At the SCAN level, Eu2STe [No. 123] (remark: doubtful: it includes the strain energy of another functional's geometry) shows an energy of formation of -2.04 eV per atom.

At the GGA-PBE level, Cr4GaS8 [No. 216] shows an energy of formation of -0.68 eV per atom.